Task: estimate the r²SCAN result for an ordered alloy with tellurium at a site fraction x = 1/8 on the nitrogen sublattice of AlN (aluminium nitride) in #186 (wurtzite-type, uncharged Al<sub>8</sub>N<sub>7</sub>Te cell in space group P3m1, [0001] tensile loading with all other stresses relaxed to zero).
Answer: distance between the Al-N neighbours that the load stretches most (at 0% tensile strain) 1.993 Å, distance between the Al-N neighbours that the load stretches most (at 1% tensile strain) 2.012 Å, distance between the Al-N neighbours that the load stretches most (at 2.5% tensile strain) 2.043 Å, distance between the Al-N neighbours that the load stretches most (at 5% tensile strain) 2.118 Å, distance between the Al-N neighbours that the load stretches most (at 6.2% tensile strain) 2.174 Å and distance between the Al-N neighbours that the load stretches most (at 7.5% tensile strain) 2.232 Å